{"compound": "TiNb₅Fe₄Pd₂", "space_group": "I4/mmm", "method": "MS2", "remark": "doubtful: it includes the strain energy of another functional's geometry", "energy relative to the composition-weighted average of Ti₃Fe₂Pd and Nb₃Fe₂Pd in their P4/mmm forms [meV per atom]": -24.35}
{"compound": "TiNb₂Fe₂Pd", "space_group": "I4mm", "method": "MS2", "remark": "doubtful: it includes the strain energy of another functional's geometry", "energy relative to the composition-weighted average of Ti₃Fe₂Pd and Nb₃Fe₂Pd in their P4/mmm forms [meV per atom]": -5.137}